HgPbBi2 (space group P4/mmm) by PET-OMat-S (machine-learned potential) → volume 30.3 Å³ per atom